Computed values

| Formula | Space group | System | Functional | Remark | Result |
|---|---|---|---|---|---|
| H4K4NiPt | P4/mmm | - | DFT (PBEsol) | doubtful: the gap is so narrow that the bands may be crossed or inverted | computed smallest direct gap 0.112 eV |
| CuPt-ordered AlAs2Ga | - | under uniaxial strain of -2.25% in the [0001] direction | SevenNet-l3i5 (machine-learned potential) | - | volume 23 Å³/atom |
| CaClPSr | P4/mmm | - | WC | - | formation energy -1.7 eV/atom |
| Au3In | Pm-3m | - | rSCAN | - | density of states within about 0.2 eV of the Fermi level 0.286 states/eV per atom; mean Fermi velocity 13.19 10⁵ m/s |
| Pb2CrSe2Te | P3m1 | - | MACE-MPA-0 (machine-learned potential) | doubtful: it relaxed to a cell whose proportions differ from the given one's by over 8% | shear modulus (Hill average) 17.79 GPa; Young's modulus (Hill average) 47.78 GPa; elastic constant C11 70.44 GPa; elastic constant C12 29.81 GPa; elastic constant C13 47.42 GPa; elastic constant C33 74.64 GPa |
| GeSi7 | Pm | - | DFT-LDA | - | volume 20 Å³/atom |
| aluminum tantalate | P-4m2 | - | DFT (PBE) | - | formation energy -2.7 eV/atom |
| Al2CoTi | P3m1 | - | DFT (PBE) | - | resistivity times mean free path, ρλ (mean over directions) 19.80 10⁻¹⁶ Ω m²; resistivity times mean free path, ρλ (in the basal plane) 19.78 10⁻¹⁶ Ω m²; resistivity times mean free path, ρλ (along c) 19.86 10⁻¹⁶ Ω m² |